Simulation summary

Formula; Functional; Remark; Thermochemical threshold at 0 K [eV]
dissociative electron attachment to gas-phase BFBr2 yielding Br⁻ and BFBr; ωB97M-V//ωB97X-D3(BJ); not checked against measurements; 1.09